Ni3 Si4 Ti2 (#164) / MS0 / DOS within ~0.4 eV of EF: 0.410 states/eV per atom
Cd5 Pb3 S6 Te2 (#8), As_{S} defect (site 2 of 6), on 1 of 12 sublattice sites / EV93 / theoretical largest gap near EF: 1.096 eV / theoretical electronic gap between occupied and empty levels: 0.000 eV
As1 Cu2 S1 Se2(010) slab (#36), d_slab = 3.7 Å / DFT-HSE06 (remark: doubtful: it includes the strain energy of another functional's geometry) / γ_surf: 0.09 J/m²
Cr2 V3 (#139) / DFT-r2SCAN / DOS within ~0.4 eV of EF: 1.177 states/eV per atom
WPd3 (Pmmn), (100) surface, 4.5 Å film / DFT-HSE06 / DOS within ~0.2 eV of EF: 0.520 states/eV per atom
Cd1 S2 Te3 Zn4(112̄0) slab (#160), d_slab = 8.3 Å / DFT-PBEsol / theoretical bandgap: 1.70 eV
Nb1 S2 Se6 W3 (#44), v_{Se}⁰ defect (site 1 of 3), simulation box of 24 atoms / rev-vdW-DF2 / DOS within ~0.4 eV of EF: 0.216 states/eV per atom
CaLa2Pt2 (P4/mbm) / MACE-MPA-0 (machine-learned potential) / lowest optical-branch frequency at the BZ center (negative for an imaginary mode): 40.70 cm^-1